Simulation summary

Task: estimate the LDA result for a nanosheet of F1 I1 Pb1 (P4/nmm) (number of layers: 2).
Answer: electron affinity 4.7 eV

Task: estimate the r²SCAN result for a neutral boron self-interstitial (B_{i}) in boron subphosphide (B6P) (R-3m) (28-atom simulation cell, P-rich chemical potentials).
Answer: formation energy 5.7 eV